First-principles data

Calculations on Ge on In's site at the In core of the Lomer edge dislocation in InP (F-43m) (Burgers vector 1/2⟨110⟩, line along ⟨110⟩, glide plane (001), core structure: 5/7 ring, one defect per 16.7 Å of line) with DFT (r2SCAN) (remark: this method missed its lab check in Si; includes the potential of a charged line, which depends on the cell; the crystal between the cell's cores is strongly sheared) yield a binding energy to the dislocation (positive if they attract, charge +1) of 1.25 eV.